According to r2SCAN+U, Ba8BiCr7F40 (P1) has a shear modulus of 22 GPa and a Young's modulus of 58 GPa.
According to HSEsol, ZrSnSe4 (Imm2) has a calculated least direct gap of 1.33 eV, a calculated band gap with spin-orbit coupling of 0.83 eV, a density of 5.54 g/cm³ and an energy above competing phases of 36 meV/atom.
According to r2SCAN+rVV10, Ca3TiO5 (I4/mcm) has a bulk modulus of 95 GPa.
According to the study of adsorption in HSE06+D4 (starting from r2SCAN's structures), the (0001) facet of alpha-gallium oxide has an adsorption energy of H by HSE06+D4 of 0.481 eV.
According to r2SCAN+rVV10, HfZr2Rh3 (Immm) has an energy of formation of -0.90 eV per atom.
At the HSE06 level, LT-zirconium molybdate shows a calculated least direct gap of 4.97 eV, a calculated band gap with spin-orbit coupling of 4.86 eV, a density of 3.39 g/cm³ and an energy above competing phases of -44 meV/atom. In experiments on ZrMo2O8 (monoclinic, C2/c), the density is 4.771 g/cm³ (powder, X-ray density, X-ray diffraction).
According to r²SCAN, the (5 2 0) facet of BaPtAs (P213) has a surface energy of 0.66 J/m².
At the RPBE level, the (0 1 0) facet of Cd2ZnTe3 (Cc) (remark: relaxed again to a volume 10% larger than its try's) shows an adsorption energy of H by RPBE of 1.69 eV.
At the r2SCANh level, Y7RhNb8O32 (C2) (nonmagnetic calculation) shows a density of 5.68 g/cm³.
At the the study of adsorption in HSE06 (starting from r2SCAN's structures) level, the (0 1 0) facet of CaAgAsO4 (Cmcm) shows an adsorption energy of H2O by HSE06 of -1.01 eV, an adsorption energy of NH3 by HSE06 of -0.89 eV and an adsorption energy of H2O less that of NH3 by HSE06 of -0.12 eV.
According to r2SCAN+rVV10, AgPd8Se15 (R3) has an energy of formation of -0.27 eV per atom.
At the r2SCAN+U ΔSCF, scaled to measurement level, Sr3Al3N5 (P-1) shows an estimated energy of Ce³⁺'s lowest 4f-5d absorption of 2.23 eV.
According to r²SCAN, the (1 0 2) facet of Sr2CaP2 (Pnma) has a surface energy of 0.68 J/m².
At the HSE06 level, Ba2GeS4 (Pnma) shows a calculated band gap of 3.38 eV.
At the DD-r2SCANH with spin-orbit coupling level, Ag2MgGeO4 (Pc) shows an excess of the least direct gap over the band gap by DD-r2SCANH of 0.12 eV.
According to HSE06, Fe2VSe3 (P21/c) has a largest atomic moment of 3.39 μB, a magnetisation of 0.00 T and a lead of parallel spins over the best other order of -282 meV per magnetic atom.